tetragonal Rb3PaS8 in I-42m, No. 121 was studied in r2SCAN+rVV10, where its electron effective mass for density of states calculations equals 16 m₀, its effective DOS N_c (T = 300 K) equals 1.6e+21 cm⁻³, its E_CB2 − E_CB1 equals 0.00 eV, its effective mass (holes) equals 1.6 m₀, its m*_DOS,h equals 2.4 m₀ and its hole effective density of states (Nv) at 300 K equals 9.4e+19 cm⁻³.
monoclinic Gd4VO4Se4 in C2/m, No. 12 was studied in HSE06, where its calculated band gap equals 1.84 eV.
tetragonal ZrTa2Pd9 in I4/mmm, No. 139 was studied in r²SCAN, where its ω_p equals 4.23 eV, its v_F,rms equals 5.83 ×10⁵ m/s, its λ × ρ_0 equals 17.0 ×10⁻¹⁶ Ω m², its lowest plasma frequency ω_p equals 3.02 eV, its maximum plasma energy ħω_p equals 4.72 eV and its resistivity scaling figure of merit ρλ for the best axis equals 13.4 ×10⁻¹⁶ Ω m².
rhombohedral Ra2NiTe3O12 in R-3m, No. 166 was studied in r2SCAN+U, where its number of electrons in occupied 3d states per Ni atom equals 8.2, its Ni 3d-band center vs. VBM (occupied states) equals -2.00 eV, its number of electrons in occupied 5s states per Te atom equals 0.7, its Te 5s-band center vs. VBM (occupied states) equals -10.15 eV, its number of electrons in occupied 5p states per Te atom equals 1.3 and its Te 5p-band center vs. VBM (occupied states) equals -6.23 eV.
Within r²SCAN, La4FeZn in C2/c is found to have a second-order elastic constant C44 of 13.6 GPa, a second-order elastic constant C55 of 15.6 GPa, a second-order elastic constant C66 of 7.8 GPa, a second-order elastic constant C15 of 6.5 GPa, a second-order elastic constant C25 of -1.1 GPa and a second-order elastic constant C35 of -2.7 GPa.
orthorhombic Pt7Ag3 in Amm2, No. 38 was studied in r²SCAN, where its ratio of absorption cross-section to particle volume for a small sphere suspended in water at wavelengths of 400 to 700 nm equals 14 μm²/μm³ and its ratio of absorption cross-section to particle volume for a small sphere suspended in water at wavelengths of 700 to 1350 nm equals 2.6 μm²/μm³.
Y2Ni4GaSn3 in P-4m2 was studied in r²SCAN, where its DOS(E_F) (with SOC) equals 0.59 per eV per atom.
Within r²SCAN, Ga2GeV12S24 in Imm2 is found to have a formation energy per atom of -1.10 eV/atom.
Within r2SCAN+U, tetragonal Cu2CoCl4 in I-42m, No. 121 is found to have an effective mass of holes in the a–b plane of 6.8 m₀ and a hole effective mass along the c axis of 28 m₀.
Sr2NiF7 in P21/c was studied in r2SCAN+U, where its calculated lowest direct bandgap equals 1.42 eV.
Zr5InSn3 in P63/mcm was studied in r²SCAN, where its L* equals 75, its a* value equals 2, its color parameter b* equals 4 and its CIELAB chroma C* equals 4.
tetragonal Sc4CoPt3 in I4/mmm, No. 139 was studied in r²SCAN, where its ⟨q_Bader⟩(Sc) equals 1.63 e, its ⟨q_Bader⟩(Co) equals -0.78 e and its ⟨q_Bader⟩(Pt) equals -1.91 e.
Within r2SCAN+U, trigonal TlPbUCl6 in P-31c, No. 163 is found to have a U magnetic moment of 2.72 μB.
Within r²SCAN, GdCoC2 in Amm2 is found to have an unscreened intraband plasma energy of 2.02 eV, a minimum Drude plasma frequency over polarization directions of 1.85 eV, an energy of the lowest-lying plasmon of 16.26 eV, a solar absorptance α_s (opaque) of 56 %, a visible light transmission (VLT) through a 10 nm film of 33 % and a spectral width of the hyperbolic regime of 0.00 eV.
Within r²SCAN, tetragonal ordered La4Sn0.5Ge2.5 in I-4, No. 82 is found to have an ω_p of 0.48 eV, a v_F,rms of 3.31 ×10⁵ m/s, a λ × ρ_0 of 774 ×10⁻¹⁶ Ω m², a lowest plasma frequency ω_p of 0.45 eV, a maximum plasma energy ħω_p of 0.54 eV and a resistivity scaling figure of merit ρλ for the best axis of 609 ×10⁻¹⁶ Ω m².
The 119Sn Mössbauer spectrum of orthorhombic SnO in Pmn21, No. 31 was studied in r2SCAN+rVV10, where its Sn Mössbauer isomer shift with respect to CaSnO3 or SnO2 equals 2.75 mm/s, its QS(Sn) equals 2.11 mm/s, its principal component of the electric field gradient at the tin site equals -24.8 ×10²¹ V/m² and its tin electric field gradient (EFG) asymmetry parameter equals 0.39.
NH5FeP3O10 in C2/c was studied in r2SCAN+U, where its principal component of the electric field gradient at the nitrogen site equals 1.09 ×10²¹ V/m², its nitrogen electric field gradient (EFG) asymmetry parameter equals 0.99, its abs(C_Q) for N equals 0.540 MHz, its position of the highest-frequency peak in the nitrogen NQR spectrum equals 0.539 MHz, its principal component of the electric field gradient at the iron site equals 2.09 ×10²¹ V/m² and its iron electric field gradient (EFG) asymmetry parameter equals 0.23.
Cm2Br5 in P21/m was studied in r2SCAN+rVV10, where its b-axis electron effective mass equals 8.6 m₀.
orthorhombic ordered TaW2.5Mo0.5 in Pbam, No. 55 was studied in r²SCAN, where its formation energy per atom equals -0.10 eV/atom.
Within r²SCAN, tetragonal ordered Hf2.5Zr0.5Ru2 in P4/mmm, No. 123 is found to have a L* of 77, an a* value of 0.00, a color parameter b* of 4 and a CIELAB chroma C* of 4.
orthorhombic Cr3Co5 in Cmmm, No. 65 was studied in r²SCAN, where its ratio of absorption cross-section to particle volume for a small sphere suspended in water at wavelengths of 400 to 700 nm equals 9.4 μm²/μm³ and its ratio of absorption cross-section to particle volume for a small sphere suspended in water at wavelengths of 700 to 1350 nm equals 3.3 μm²/μm³.
Within r²SCAN, Sc2Mg2CuAu2Zn in P-4m2 is found to have a λ at the reflectance dip of 440 nm and a dip reflectance of 34 %.
Within HSE06, triclinic C9H18N4O6 in P1, No. 1 is found to have a calculated lowest direct bandgap of 6.31 eV and a calculated E_gap with SO coupling of 6.25 eV.
Within r2SCAN+rVV10, monoclinic FrAlPo2 in C2/c, No. 15 is found to have a number of electrons in occupied 3p states per Al atom of 1.8, an Al 3p-band center vs. VBM (occupied states) of -4.26 eV, a number of electrons in occupied 6p states per Po atom of 4.6 and a Po 6p-band center vs. VBM (occupied states) of -1.63 eV.
Within r2SCAN+U shifted to the HSE06 gap, hexagonal CrP3O9 in P-6c2, No. 188 is found to have a n(0) of 1.58, an ion-clamped dielectric constant of 2.51, a n(589 nm) of 1.60, a long-wavelength birefringence of 0.046, a Δn(589 nm) of 0.050 and a constringence of 60.
tetragonal perovskite BaPbO3 was studied in r2SCAN + SOC, where its SOC-corrected r2SCAN band gap equals 0.10 eV.
rhombohedral Mn3CrSe6 in R-3, No. 148 was studied in r²SCAN, where its second-order elastic constant C11 equals 96.4 GPa, its second-order elastic constant C12 equals 35.5 GPa, its second-order elastic constant C13 equals 32.7 GPa, its second-order elastic constant C33 equals 70.4 GPa, its second-order elastic constant C44 equals 24.4 GPa and its second-order elastic constant C14 equals 0.5 GPa.
Within r²SCAN, monoclinic Ba3CuSn3 in C2/m, No. 12 is found to have a nearest-neighbour Cu–Sn distance of 2.74 Å, a shortest Sn–Sn distance of 2.87 Å and a nearest-neighbour Ba–Sn distance of 3.40 Å.
monoclinic Na3BeO3 in P21/c, No. 14 was studied in HSE06, where its calculated band gap equals 2.29 eV.
Within r²SCAN, hexagonal CaAuSb in P63/mmc, No. 194 is found to have a ratio of absorption cross-section to particle volume for a small sphere suspended in water at wavelengths of 400 to 700 nm of 13 μm²/μm³ and a ratio of absorption cross-section to particle volume for a small sphere suspended in water at wavelengths of 700 to 1350 nm of 2.0 μm²/μm³.
tetragonal YbCr4Al8 in I4/mmm, No. 139 was studied in r²SCAN, where its average volume of ytterbium atoms by Bader partitioning equals 16.3 Å3, its average volume of chromium atoms by Bader partitioning equals 16.7 Å3 and its average volume of aluminum atoms by Bader partitioning equals 16.0 Å3.
Within r²SCAN, tetragonal La2PtZn3Ga4 in P-4m2, No. 115 is found to have a nearest-neighbour Zn–Ga distance of 2.50 Å, a nearest-neighbour Pt–Ga distance of 2.54 Å and a nearest-neighbour La–Ga distance of 3.30 Å.